We ran r2SCAN+rVV10 on RbAgHfTe₃ [P2₁/m] and found that its formation energy per atom is -0.91 eV per atom.
We ran DFT-r2SCAN on Mn₄Ta₂O₉ [P3̄c1] and found that its formation energy per atom is -2.52 eV per atom.
We ran r2SCAN+rVV10 on LaAuZnAs₂ [P3m1] and found that its formation energy per atom is -0.80 eV per atom.
We ran r2SCAN+rVV10 on Zr3AlC2 [P-3m1] and found that its formation energy per atom is -0.86 eV per atom.